DFT results

r2SCAN+D3(BJ) gives SiH3Br in Cmc21 a lowest ω_opt(Γ) (< 0 if imaginary) of 41.05 cm⁻¹. HISS gives MnIrCoGe in F-43m (at 12 GPa) a lowest ω_opt(Γ) (< 0 if imaginary) of 200.9 cm⁻¹. DFT (PBEsol) predicts that SrMg2PAs in P3m1 has a lowest ω_opt(Γ) (< 0 if imaginary) of 115.1 cm⁻¹, an average electronic part of the relative permittivity of 8.464 and a polarization-averaged long-wavelength refractive index of 2.909. PET-OMat-S (machine-learned potential) predicts that Ti2WPt in Fm-3m has a lowest ω_opt(Γ) (< 0 if imaginary) of 153.2 cm⁻¹. DFT (r2SCAN) predicts that sodium hydride in P63/mmc has a lowest ω_opt(Γ) (< 0 if imaginary) of 115.0 cm⁻¹, an average electronic part of the relative permittivity of 2.885, a polarization-averaged long-wavelength refractive index of 1.699 and an extraordinary minus ordinary refractive index of -0.020. In experiments on NaH (Fm-3m), the refractive index is 1.47 (at 589 nm, 298 K). DFT (PBEsol) gives NiRh4Al5 in P4/m a lowest ω_opt(Γ) (< 0 if imaginary) of 123.6 cm⁻¹. DFT (PBEsol) predicts that Li6S2Se in I4/mmm ((001) in-plane biaxial strain of +0.75%) has a lowest ω_opt(Γ) (< 0 if imaginary) of 117.1 cm⁻¹, an average electronic part of the relative permittivity of 4.111, a polarization-averaged long-wavelength refractive index of 2.027 and an extraordinary minus ordinary refractive index of -0.002. rev-vdW-DF2 predicts that GaAlO3 in R3m (at 1 GPa) has a lowest ω_opt(Γ) (< 0 if imaginary) of 130.9 cm⁻¹, a κ_l,avg (300 K) of 5.644 W m-1 K-1, a κ_L (⊥ c, 300 K) of 5.409 W m-1 K-1, a κ_L,c(300 K) of 6.112 W m-1 K-1 and a mean phonon thermal conductivity κ_ph at 300 K, excluding phonon-isotope scattering of 5.659 W m-1 K-1.